DFT results

Compound	Space group	Case	Theory	Remark	Formation enthalpy [eV per atom]
Ni2CuIn	Pmmn	-	mBEEF	-	-0.07
Sr2Mn2OSe2F2	I4/mmm	spins ferromagnetic	r²SCAN	-	-2.57
TiVB2	Amm2	-	PET-OMat-S (machine-learned potential)	-	-0.84
InGa2AlAs4	I-4	-	PBEsol	-	-0.31
Nb2CoNi2Si4	P3m1	-	HSE06	-	-0.16
SrCaCo4C4	I422	-	HSE06	doubtful: it includes the strain energy of another functional's geometry	0.46
ZrTa7C4	Pm	-	PBEsol	-	-0.63
Ti2Cu3Ru	Cmmm	-	PBEsol	-	-0.16
MnCo4Al2Ga	Pmmm	-	r²SCAN	doubtful	-0.38
MnFe2Co4Pt2	P3m1	-	rVV10	doubtful: it includes the strain energy of another functional's geometry	0.11
Pb3CdS4	I4/mmm	-	PBEsol	-	-0.51
Mo2STe3	P-3m1	P3m1 order with 14% unlike pairs	LDA	-	-0.44
Cu3SiTe4	I-42m	-	r²SCAN	doubtful: it includes the strain energy of another functional's geometry	-0.15
ZnHg4S2Se3	Imm2	-	r²SCAN	-	-0.33
C12H10Cl2CdN2O4	P-1	-	MACE-MPA-0+D3(BJ) (machine-learned potential)	doubtful: it relaxed to a cell whose proportions differ from the given one's by over 8%	-0.51
InSb4Se7	P-3m1	-	PET-OMat-S (machine-learned potential)	doubtful: it includes the strain energy of another functional's geometry	-0.29